Relaxed structures from a DFT study of InMe3 adsorbed on bare InAs(110)

They can include metastable forms and reference structures, such as a clean host or a free molecule. Learned potentials proposed many of the starting structures, and made any amorphous part.

A slab (As30C3H9In31), relaxed in r2SCAN+rVV10 with the first 24 atoms held:
73
Lattice="12.9027 0 0 0 12.1648 0 0 0 30" pbc="T T F"
As 2.15 1.718 5.001
As 6.451 1.719 5
As 10.752 1.718 5.001
As 2.151 7.801 5
As 6.451 7.801 5
As 10.752 7.801 5
In 0 0.429 5.724
In 4.301 0.43 5.723
In 8.601 0.43 5.723
In 0 6.512 5.723
In 4.301 6.512 5.723
In 8.602 6.512 5.723
In 2.15 3.001 7.326
In 6.451 3 7.326
In 10.753 3.001 7.326
In 2.151 9.083 7.326
In 6.451 9.083 7.326
In 10.752 9.083 7.326
As 0 4.536 7.421
As 4.301 4.535 7.42
As 8.602 4.535 7.42
As 0 10.617 7.421
As 4.301 10.618 7.421
As 8.602 10.618 7.421
In 4.316 6.095 9.547
As 2.15 1.539 9.552
As 6.46 1.531 9.557
As 10.744 1.535 9.553
In 8.602 6.076 9.567
In 12.888 6.089 9.552
As 2.149 7.624 9.557
As 6.46 7.646 9.574
As 10.744 7.639 9.57
In 8.605 12.14 9.579
In 4.302 12.156 9.577
In 12.897 12.158 9.572
As 4.301 4.478 11.629
As 12.888 4.48 11.649
As 8.627 4.514 11.694
In 2.107 9.184 11.704
In 2.132 2.943 11.813
In 10.758 2.92 11.824
In 6.473 2.981 11.79
In 6.446 9.115 11.802
In 10.803 9.125 11.784
As 8.614 10.624 11.752
As 4.297 10.655 11.759
As 12.888 10.724 11.752
In 4.46 6.394 13.334
In 12.758 6.389 13.371
In 8.612 6.487 13.379
In 4.265 0.481 13.485
In 8.613 0.45 13.455
In 12.882 0.234 13.855
As 2.159 7.558 13.855
As 6.454 1.743 14.133
As 2.129 1.791 14.141
As 6.476 7.793 14.135
As 10.741 7.807 14.128
As 10.74 1.745 14.172
H 1.367 10.529 14.751
H 4.393 10.209 15.031
H 12.634 10.024 15.393
C 0.493 10.8 15.351
C 3.973 10.292 16.036
In 2.254 8.974 16.145
H 3.635 11.313 16.228
H 0.734 11.256 16.31
H 4.754 10.035 16.752
H 0.119 7.742 17.249
C 1.108 7.958 17.654
H 1.595 7.021 17.923
H 1.006 8.577 18.544

A slab (As30C3H9In31), relaxed in r2SCAN+rVV10 with the first 24 atoms held:
73
Lattice="12.9027 0 0 0 12.1648 0 0 0 30" pbc="T T F"
As 2.15 1.718 5.001
As 6.451 1.719 5
As 10.752 1.718 5.001
As 2.151 7.801 5
As 6.451 7.801 5
As 10.752 7.801 5
In 0 0.429 5.724
In 4.301 0.43 5.723
In 8.601 0.43 5.723
In 0 6.512 5.723
In 4.301 6.512 5.723
In 8.602 6.512 5.723
In 2.15 3.001 7.326
In 6.451 3 7.326
In 10.753 3.001 7.326
In 2.151 9.083 7.326
In 6.451 9.083 7.326
In 10.752 9.083 7.326
As 0 4.536 7.421
As 4.301 4.535 7.42
As 8.602 4.535 7.42
As 0 10.617 7.421
As 4.301 10.618 7.421
As 8.602 10.618 7.421
In 4.286 0.013 9.548
In 8.617 0.006 9.552
As 6.453 1.542 9.558
As 2.142 1.564 9.574
As 10.761 1.557 9.57
In 4.301 6.074 9.576
In 8.609 6.075 9.572
In 12.901 6.058 9.58
As 2.142 7.614 9.557
As 6.453 7.622 9.552
As 10.762 7.617 9.553
In 0 12.158 9.568
As 4.303 10.563 11.632
As 8.619 10.561 11.648
In 6.499 3.1 11.706
As 12.879 10.597 11.697
In 2.157 3.032 11.802
In 10.704 3.041 11.785
As 12.892 4.541 11.752
As 4.307 4.572 11.757
As 8.619 4.641 11.752
In 6.47 9.027 11.813
In 10.749 9.001 11.825
In 2.131 9.064 11.79
In 4.15 0.315 13.338
In 8.75 0.304 13.37
In 12.9 0.405 13.383
In 12.893 6.532 13.456
In 4.337 6.565 13.48
As 6.451 1.477 13.858
In 8.623 6.316 13.852
As 2.133 1.714 14.138
As 10.767 1.722 14.128
As 2.149 7.825 14.133
As 6.473 7.873 14.14
As 10.766 7.826 14.173
H 7.196 4.494 14.782
H 4.247 4.124 15.061
H 8.844 3.924 15.342
C 8.103 4.721 15.35
C 4.656 4.184 16.073
In 6.383 2.875 16.16
H 4.99 5.202 16.29
H 7.916 5.164 16.326
H 3.871 3.907 16.776
H 8.557 1.683 17.233
C 7.561 1.856 17.642
H 7.105 0.896 17.885
H 7.644 2.452 18.55

A slab (As30C3H9In31), relaxed in r2SCAN+rVV10 with the first 24 atoms held:
73
Lattice="12.9027 0 0 0 12.1648 0 0 0 30" pbc="T T F"
As 2.15 1.718 5.001
As 6.451 1.719 5
As 10.752 1.718 5.001
As 2.151 7.801 5
As 6.451 7.801 5
As 10.752 7.801 5
In 0 0.429 5.724
In 4.301 0.43 5.723
In 8.601 0.43 5.723
In 0 6.512 5.723
In 4.301 6.512 5.723
In 8.602 6.512 5.723
In 2.15 3.001 7.326
In 6.451 3 7.326
In 10.753 3.001 7.326
In 2.151 9.083 7.326
In 6.451 9.083 7.326
In 10.752 9.083 7.326
As 0 4.536 7.421
As 4.301 4.535 7.42
As 8.602 4.535 7.42
As 0 10.617 7.421
As 4.301 10.618 7.421
As 8.602 10.618 7.421
In 8.593 0 9.559
As 2.156 1.55 9.566
As 6.446 1.55 9.567
As 10.753 1.539 9.559
In 0.002 6.091 9.558
In 4.301 6.069 9.572
In 8.6 6.09 9.558
As 2.159 7.629 9.564
As 6.444 7.628 9.563
As 10.752 7.635 9.559
In 0.01 12.164 9.56
In 4.301 12.153 9.571
In 10.755 3.057 11.74
As 4.301 4.535 11.728
As 0.006 4.576 11.702
As 8.599 4.573 11.702
As 0.005 10.585 11.68
As 4.301 10.605 11.712
As 8.598 10.585 11.678
In 2.134 3.02 11.79
In 6.468 3.02 11.79
In 10.753 9.048 11.819
In 2.156 9.05 11.82
In 6.447 9.052 11.818
In 0.099 0.363 13.384
In 4.301 0.426 13.392
In 8.504 0.363 13.382
In 4.303 6.51 13.438
In 0.009 6.431 13.576
In 8.599 6.436 13.568
As 10.753 1.57 13.966
As 2.164 1.735 14.134
As 6.44 1.734 14.134
As 10.755 7.817 14.125
As 2.162 7.802 14.155
As 6.445 7.802 14.153
H 8.898 4.289 14.621
H 12.574 4.297 14.605
C 9.007 4.52 15.686
C 12.49 4.53 15.672
H 9.344 5.543 15.88
H 12.147 5.548 15.876
In 10.752 3.247 16.224
H 0.539 4.332 16.161
H 8.064 4.322 16.193
H 9.905 1.2 17.829
H 11.679 1.247 17.844
C 10.774 1.854 17.88
H 10.752 2.394 18.827

A slab (As30C3H9In31), relaxed in r2SCAN+rVV10 with the first 24 atoms held:
73
Lattice="12.9027 0 0 0 12.1648 0 0 0 30" pbc="T T F"
As 2.15 1.718 5.001
As 6.451 1.719 5
As 10.752 1.718 5.001
As 2.151 7.801 5
As 6.451 7.801 5
As 10.752 7.801 5
In 0 0.429 5.724
In 4.301 0.43 5.723
In 8.601 0.43 5.723
In 0 6.512 5.723
In 4.301 6.512 5.723
In 8.602 6.512 5.723
In 2.15 3.001 7.326
In 6.451 3 7.326
In 10.753 3.001 7.326
In 2.151 9.083 7.326
In 6.451 9.083 7.326
In 10.752 9.083 7.326
As 0 4.536 7.421
As 4.301 4.535 7.42
As 8.602 4.535 7.42
As 0 10.617 7.421
As 4.301 10.618 7.421
As 8.602 10.618 7.421
In 12.887 6.096 9.547
As 2.151 1.54 9.552
As 6.46 1.535 9.554
As 10.743 1.532 9.556
In 4.316 6.088 9.551
In 8.601 6.076 9.567
As 2.152 7.623 9.557
As 6.459 7.639 9.57
As 10.743 7.646 9.574
In 8.599 12.14 9.579
In -0.001 12.157 9.576
In 4.306 12.158 9.572
As 0 4.478 11.629
As 4.315 4.481 11.649
As 8.577 4.514 11.694
In 2.194 9.184 11.703
In 2.169 2.943 11.813
In 6.445 2.92 11.824
In 10.731 2.981 11.79
In 6.4 9.125 11.784
In 10.757 9.116 11.801
As 8.589 10.624 11.752
As 0.004 10.656 11.758
As 4.316 10.725 11.753
In 12.744 6.395 13.333
In 4.445 6.391 13.371
In 8.591 6.487 13.379
In 0.036 0.481 13.485
In 8.591 0.451 13.455
In 4.323 0.234 13.856
As 2.141 7.559 13.856
As 10.75 1.743 14.133
As 2.172 1.791 14.141
As 6.463 7.808 14.129
As 10.728 7.793 14.135
As 6.464 1.746 14.173
H 2.951 10.513 14.742
H 12.809 10.219 15.006
H 4.58 10.034 15.416
C 3.811 10.801 15.355
C 0.325 10.314 16.011
In 2.034 8.983 16.14
H 0.674 11.335 16.188
H 3.548 11.262 16.305
H 12.444 10.076 16.73
H 4.147 7.744 17.279
C 3.154 7.968 17.669
H 2.657 7.036 17.937
H 3.248 8.592 18.557

A slab (As30C3H9In31), relaxed in r2SCAN+rVV10 with the first 24 atoms held:
73
Lattice="12.9027 0 0 0 12.1648 0 0 0 30" pbc="T T F"
As 2.15 1.718 5.001
As 6.451 1.719 5
As 10.752 1.718 5.001
As 2.151 7.801 5
As 6.451 7.801 5
As 10.752 7.801 5
In 0 0.429 5.724
In 4.301 0.43 5.723
In 8.601 0.43 5.723
In 0 6.512 5.723
In 4.301 6.512 5.723
In 8.602 6.512 5.723
In 2.15 3.001 7.326
In 6.451 3 7.326
In 10.753 3.001 7.326
In 2.151 9.083 7.326
In 6.451 9.083 7.326
In 10.752 9.083 7.326
As 0 4.536 7.421
As 4.301 4.535 7.42
As 8.602 4.535 7.42
As 0 10.617 7.421
As 4.301 10.618 7.421
As 8.602 10.618 7.421
As 2.157 1.491 9.508
As 6.453 1.538 9.554
As 10.749 1.541 9.564
In 0 6.095 9.558
In 4.306 6.093 9.556
In 8.601 6.076 9.565
As 2.152 7.645 9.578
As 6.459 7.636 9.562
As 10.747 7.637 9.565
In 4.328 12.13 9.597
In 12.885 12.142 9.574
In 8.599 12.151 9.574
In 2.178 3.008 11.646
As 0.006 4.522 11.684
As 4.32 4.534 11.692
As 8.563 4.515 11.692
As 0.016 10.602 11.727
As 8.589 10.623 11.729
In 6.423 2.929 11.816
In 10.733 3.023 11.777
In 2.217 9.098 11.825
In 6.412 9.1 11.79
In 10.742 9.094 11.799
As 4.313 10.689 11.776
In 8.564 0.444 13.423
In 12.766 0.428 13.39
In 4.322 6.495 13.415
In 8.598 6.494 13.377
In 12.889 6.5 13.381
As 2.21 1.497 13.834
In 4.513 12.151 13.995
As 10.702 1.765 14.136
As 2.148 7.753 14.128
As 6.464 7.796 14.114
As 10.745 7.785 14.11
As 6.463 1.753 14.159
H 12.263 4.272 15.147
H 4.748 4.234 15.165
In 2.053 3.663 15.286
H 3.241 10.404 15.677
H 4.997 10.193 15.843
C 4.194 10.926 15.761
C 0.121 4.408 15.918
C 3.986 4.403 15.929
H 0.182 5.453 16.227
H 3.937 5.457 16.21
H 4.189 11.561 16.647
H 4.295 3.831 16.808
H 12.705 3.815 16.779

The free adsorbate (C3H9In), relaxed in r2SCAN+rVV10:
13
C3H9In
In -0.011 -0.015 0.004
C 2.084 0.527 -0.14
H 2.206 1.608 -0.211
H 2.507 0.086 -1.046
H 2.654 0.159 0.712
C -0.62 -1.696 1.231
H 0.149 -2.468 1.251
H -1.555 -2.129 0.879
H -0.773 -1.353 2.257
C -1.475 1.156 -1.088
H -1.508 2.17 -0.686
H -1.187 1.231 -2.138
H -2.473 0.724 -1.025
